Computed values

When rhombohedral BiAlO3 (R3m, No. 160) ((0001)-plane biaxial strain: +1.5%) is calculated with mBJ, the harmonic average of the effective mass of holes over crystal directions is 1.528 mₑ.